Crystal & Space group & Case & Functional & Remark & Result & experimental value \\
\hline
MgNbRuNi & F-43m & - & hybrid DFT (HSE06) & - & DOS within ~0.2 eV of E$_F$ 0.682 states/eV per atom; avg. Fermi velocity v$_F$ 4.112 10⁵ m/s & - \\
Mg2AlSn & I4/mmm & - & DFT (r2SCAN) & - & cell volume per atom 21 Å3/atom & - \\
Al$_2$Ga$_2$As$_3$Sb & C2 & - & rev-vdW-DF2 & - & m$_e$* 0.05 m_0 & - \\
Ga$_2$Se$_2$Te & Immm & - & DFT (r2SCAN) & - & ρ$_{calc}$ 5.644 g/cc; mean distance to the closest neighbouring atom 2.547 Å; lattice parameter along the a axis 3.685 Å; b lattice parameter 5.612 Å; length of lattice vector c 12.10 Å; avg. NN distance at the Ga site (6 neighbors) 2.707 Å & - \\
NbPt2 & Immm & +0.8% biaxial strain in the (001) plane & hybrid DFT (HSE06) & - & theoretical bandgap energy 0.0 eV & - \\
ZnAl2Se2S2 & P2 & - & PBEsol+D3 & - & m$_e$* 0.29 m_0 & - \\
Hf2ZrNbN4 & P-6m2 & - & DFT (r2SCAN) & - & ρ$_{calc}$ 10.81 g/cc; mean distance to the closest neighbouring atom 2.238 Å; lattice parameter along the a axis 3.106 Å; length of lattice vector c 10.98 Å; avg. NN distance at the Nb site (6 neighbors) 2.231 Å & - \\
TiIr7 & Fm-3m & - & DFT-PBEsol & - & K$_0$ 358 GPa & - \\
Ga$_3$InN$_2$As$_2$ & R3m & - & r2SCAN+SOC & - & formation energy per atom 0.0 eV/atom & - \\
WMoO$_5$ & Amm2 & - & hybrid DFT (HSE06) & - & theoretical bandgap energy 0.0 eV & - \\
TiHfGe$_4$ & Amm2 & (001)-plane biaxial strain: +1.2% & PET-OMat-S (machine-learned potential) & - & min. optical phonon freq. at Γ (imag. as negative) 84.69 1/cm & - \\
Cu$_2$HfLa & P4/mmm & - & r2SCAN+SOC & doubtful: it includes the strain energy of another functional's geometry & formation energy per atom -0.1 eV/atom & - \\
In$_3$Ta$_2$HfTi$_6$ & Cmmm & - & DFT-PBEsol & without LO-TO splitting & top zone-centre optical mode 242 1/cm & - \\
LiNi2As2 & Fmmm & - & DFT-PBEsol & - & DOS within ~0.4 eV of E$_F$ 0.570 states/eV per atom; highest phonon frequency at q = 0 for the cell used in the calculation 282.8 1/cm & - \\
Al$_2$GaInP$_4$ & R3m & - & hybrid DFT (HSE06) & - & theoretical minimum direct energy gap 2.220 eV & - \\
rhombohedral potassium niobium oxide & R3m & - & DFT (LDA) & - & min. optical phonon freq. at Γ (imag. as negative) 155.0 1/cm; ε$_∞$ (isotropic average) 5.797; static refractive index n(0) averaged over directions 2.408; birefringence (n$_e$ − n$_o$) -0.058 & KNbO3 (Amm2): electronic permittivity 4.69, refractive index 2.21 (single crystal), size of the birefringence 0.1478 (single crystal) \\
CsLiPbF6 & P312 & - & r2SCAN+rVV10 & - & cell volume per atom 19 Å3/atom & - \\
GaIn$_2$P$_3$ & P3m1 & (0001)-plane biaxial strain: -1.5% & GFN1-xTB (tight binding) & - & cell volume per atom 24 Å3/atom & - \\
ThNa$_2$As$_2$ & P-3m1 & (11-20)-plane biaxial strain: +1.2% & DFT (r2SCAN) & without LO-TO splitting & top zone-centre optical mode 194 1/cm & - \\
Gd$_2$B & R-3m & - & PBEsol+SOC & - & magnetization M 5.1 μ_B/atom & - \\
IrO$_2$ (iridium dioxide) & P4$_2$/mnm & (110)-plane biaxial strain: -3.6%, cell clamped out of plane & PET-OMAD-S (machine-learned potential) & - & E$_{strained}$ − E$_{unstrained}$ 74.44 meV per atom; average in-plane stress (σ$_{xx}$ + σ$_{yy}$)/2 (tensile > 0) -34.68 GPa & - \\
SrRbCO$_3$F & P-6m2 & - & DFT-PBEsol & - & min. optical phonon freq. at Γ (imag. as negative) 84.82 1/cm; ε$_∞$ (isotropic average) 2.449; static refractive index n(0) averaged over directions 1.565; birefringence (n$_e$ − n$_o$) -0.116 & - \\
Ta$_2$O$_5$ (tantalum(V) oxide) & Cmmm & (100)-plane biaxial strain: +2.4% & hybrid DFT (HSE06) & - & lattice parameter along the a axis 3.773 Å; b lattice parameter 13.33 Å; length of lattice vector c 3.942 Å; ρ$_{calc}$ 7.401 g/cc; mean distance to the closest neighbouring atom 1.946 Å; smallest first-neighbour distance of oxygen 1.911 Å & unstrained Ta2O5 (phase not stated): density 8.02 g/cm³ \\
B$_3$N$_2$P & Imm2 & (100)-plane biaxial strain: +3.6%, cell clamped out of plane & DFT (r2SCAN) & - & E$_{strained}$ − E$_{unstrained}$ 43.73 meV per atom; average in-plane stress (σ$_{xx}$ + σ$_{yy}$)/2 (tensile > 0) 23.76 GPa & - \\
AuPtRhSc & Pmmm & - & hybrid DFT (HSE06) & without LO-TO splitting & top zone-centre optical mode 226 1/cm & - \\
CsCuO & Cmcm & - & WC & - & formation energy per atom -1.0 eV/atom & - \\
Sn$_3$S$_2$Se$_4$ & P3m1 & +1% [0001] uniaxial strain, lateral dimensions fixed & r2SCAN+D3(BJ) & without LO-TO splitting & top zone-centre optical mode 325 1/cm & - \\
ZnHg$_4$S$_5$ & I-4m2 & under uniaxial strain of +0.5% in the [100] direction & DFT (r2SCAN) & - & theoretical bandgap energy 0.2 eV & - \\
NiRuSrSi$_2$ & I-4m2 & - & MS2 & - & cell volume per atom 17 Å3/atom & - \\
MoZrN & P31m & - & DFT-PBEsol & - & min. optical phonon freq. at Γ (imag. as negative) 140.4 1/cm; ρ$_{ab}$ (phonon-limited, 300 K) 40.36 μΩ cm; 300 K lattice-scattering resistivity along c 28.75 μΩ cm; electron-phonon coupling strength λ 0.340; electron MFP at room temperature 5.401 nm & - \\
ScNb2Mg & P4/mmm & - & PBEsol+DMFT & - & highest long-lived on-site d-electron moment in the paramagnetic (PM) phase 0.189 μ_B; largest instantaneous d-shell moment m$_{inst}$ 1.811 μ_B; effective mass enhancement 1.133 & - \\
Ga$_4$PAs$_3$ & I-42m & - & PET-OMAD-S (machine-learned potential) & - & cell volume per atom 22 Å3/atom & - \\